r2SCAN run on orthorhombic Sr(OH)₂ (strontium hydroxide) in Pnma finished: cohesion energy = 4.39 eV/atom
r2SCAN run on A15 Nb3Al in Pm-3n finished: cohesion energy = 5.93 eV/atom
RPA run on orthorhombic Ga₂Ru in Fddd, r2SCAN-optimized structure finished: cohesion energy = 4.48 eV/atom
r2SCAN+rVV10 run on double perovskite TaYbBa₂O₆ finished: cohesion energy = 6.67 eV/atom
r2SCAN run on alpha-Ta5Si3 in I4/mcm finished: cohesion energy = 7.39 eV/atom
r2SCAN run on Nowotny chimney-ladder Mn₁₅Si₂₆ finished: cohesion energy = 4.38 eV/atom
r2SCAN run on orthorhombic platinum monogermanide finished: cohesion energy = 5.25 eV/atom
r2SCAN+rVV10 run on BaFe2Se3 in Pnma finished: cohesion energy = 4.45 eV/atom
r2SCAN+rVV10 run on triclinic silver dimolybdate finished: cohesion energy = 5.10 eV/atom
r2SCAN run on BaTi4O9 in Pmmn finished: cohesion energy = 6.68 eV/atom
r2SCAN run on Tl2TeI6 in P21/c finished: cohesion energy = 1.99 eV/atom
r2SCAN run on omeiite (OsAs₂) finished: cohesion energy = 4.87 eV/atom
r2SCAN run on β-silver(I) molybdate finished: cohesion energy = 4.54 eV/atom
r2SCAN run on HgCdSBr in Cmmm finished: cohesion energy = 1.81 eV/atom
r2SCAN run on cubic Hf3N4 in I-43d finished: cohesion energy = 7.25 eV/atom
r2SCAN+rVV10 run on C15 V₂Hf in Fd3̄m finished: cohesion energy = 5.48 eV/atom
r2SCAN run on Au2HfAl in Fm-3m finished: cohesion energy = 4.73 eV/atom
r2SCAN run on bytízite (Cu₃SbSe₃) finished: cohesion energy = 3.30 eV/atom
r2SCAN+rVV10 run on orthorhombic LiGaSe₂ (LGSe) in Pna2₁ finished: cohesion energy = 3.55 eV/atom
r2SCAN+rVV10 run on perovskite potassium copper trifluoride in I4/mcm finished: cohesion energy = 3.97 eV/atom
r2SCAN+rVV10 run on tetragonal LaC2 in I4/mmm finished: cohesion energy = 6.88 eV/atom
RPA run on rutile manganese difluoride, structure optimized with r2SCAN+U finished: cohesion energy = 4.21 eV/atom; vs experimental value: cohesive energy 4.44 eV per atom (heats of formation)
r2SCAN run on Mn3B4 in Immm finished: cohesion energy = 5.30 eV/atom
r2SCAN run on tetragonal SnF₄ (tin tetrafluoride) in I4/mmm finished: cohesion energy = 3.98 eV/atom; vs experimental value: cohesive energy 3.69 eV per atom (heats of formation)